Simulation summary

Measurements on GaAs (F-43m) find a = 5.65 Å (unstrained). When zinc-blende GaAs is calculated with r²SCAN, the cell parameter a is 5.668 Å.
When a neutral missing selenium atom in C3Se2Cl4 [P21/m] (36 atoms per supercell, pure elements as reference) is calculated with LDA (remark: doubtful: it includes the strain energy of another functional's geometry), the energy of formation is 1.79 eV.
When selenium incorporated on the phosphorus sublattice in Ba4P2S [I41/amd] (1 in every 8 substituted) is calculated with WC (remark: doubtful: it includes the strain energy of another functional's geometry), the substitutional energy is -1.36 eV.
We ran AM05 on the (001) BaPtGa surface [P213] (film thickness 3.4 Å) (remark: doubtful: it includes the strain energy of another functional's geometry) and found that its E_surf is 0.94 J/m².